Calculated properties

Bi2AuZr6 (space group P31m), neutral Au-on-Zr antisite (Au(Zr)) (11-fold site), 27-atom host supercell, chemical potentials taken from the elemental phases by r2SCAN+SOC (remark: doubtful: it includes the strain energy of another functional's geometry) => formation energy 1.4 eV
hexagonal vanadium diboride, W atom occupying a vanadium lattice site (W(V)), 25% W doping by LAK => electronic density of states near the Fermi level (within about 0.4 eV) 0.394 states/eV per atom
AlCdSbS (11-20) (space group R3m), 10.6-Å-thick slab by N12 (remark: doubtful: it includes the strain energy of another functional's geometry) => surface energy σ 0.4 J m⁻²
PtZr6Sb2 (space group P31m) by SCAN+rVV10 => electronic density of states near the Fermi level (within about 0.4 eV) 0.688 states/eV per atom
SnAg8 (space group I4/mmm) by DFT (LDA) => electronic density of states near the Fermi level (within about 0.4 eV) 0.274 states/eV per atom
Si2S3Se (space group Cm), As atom occupying a S lattice site (As(S)) (site 2 of 3), site fraction 1/24 by DFT (LDA) (remark: doubtful: it includes the strain energy of another functional's geometry) => substitution energy 2.3 eV
GaSc (100) (space group Cmcm), 7.9-Å-thick slab by HISS => electronic density of states near the Fermi level (within about 0.2 eV) 0.719 states/eV per atom
YLaAsSb (11-20) (space group R3m), 10.8-Å-thick slab by vdW-DF-cx => electron work function 3.8 eV
Ru2TaMg (110) (space group Fm-3m), 6.6-Å-thick slab by DFT-r2SCAN => surface energy σ 2.4 J m⁻²
SrBaCl4 (space group R-3m) by MACE-MPA-0 (machine-learned potential) => elastic constant C44 16.28 GPa, Voigt-Reuss-Hill Poisson ratio ν_VRH 0.328, polycrystalline longitudinal sound velocity 3.729 km/s, vt (polycrystal) 1.888 km/s, Debye temperature from elastic wave velocities 199.6 K
NiAs-type aluminium phosphide (10-10) (space group P6_3/mmc), 15.5-Å-thick slab by DFT-r2SCAN => surface energy σ 1.2 J m⁻²
SnHgSe (space group P3m1) by DFT-r2SCAN => formation energy -0.2 eV per atom
Ni2TiSi3 (101) (space group I4/mmm), 11.0-Å-thick slab by DFT-PBEsol => electronic density of states near the Fermi level (within about 0.2 eV) 0.473 states/eV per atom
NdN (space group Fm-3m) by DFT (LDA) => computed Eg 0.0 eV
beta-manganese(IV) oxide, Al atom occupying a Mn lattice site (Al(Mn)), site fraction 1/8 by DFT-r2SCAN => electronic density of states near the Fermi level (within about 0.4 eV) 0.294 states/eV per atom, spin polarization near EF 14.91 %, total magnetization of the cell 2.627 μB, largest local magnetic moment (spin contribution) 2.365 μB
In4Ir4CaSr (space group Cmmm) by DFT-PBEsol => electronic density of states near the Fermi level (within about 0.4 eV) 0.501 states/eV per atom, formation energy referenced to the I4/mmm phases of SrIr2In2 and CaIr2In2 0.869 meV/atom
Ti6NO (10-11) (space group P-31c), 8.0-Å-thick slab by DFT-PBEsol => surface energy σ 2.4 J m⁻²
Zn7CdSe2Te6 (space group Pmm2), neutral missing Se atom (v(Se)) (site 2 of 2), 32-atom host supercell, chemical potentials taken from the elemental phases by DFT-PBEsol => formation energy 3.2 eV
Sc5As4Se (space group Immm) by DFT-r2SCAN => electronic density of states near the Fermi level (within about 0.4 eV) 0.223 states/eV per atom
AlCd2AgSe4 (100) (space group I-42m), 9.0-Å-thick slab by HISS => CBM depth below vacuum 4.5 eV
Sn3SrBa4O12 (space group Im-3m), neutral missing Sn atom (v(Sn)), supercell of 40 atoms by DFT-PBEsol => electronic density of states near the Fermi level (within about 0.4 eV) 0.943 states/eV per atom
monoclinic lanthanum orthotantalate, S atom occupying an O lattice site (S(O)) (site 4 of 4), site fraction 1/16 by DFT-HSE06 => computed largest energy gap near the Fermi level 3.790 eV, computed electronic gap between occupied and empty levels 3.790 eV
ZnZrSc2 (space group P4/mmm) by HISS => electronic density of states near the Fermi level (within about 0.2 eV) 0.682 states/eV per atom
TiNb2Ge6 (space group C222) by SCAN => electronic density of states near the Fermi level (within about 0.4 eV) 0.317 states/eV per atom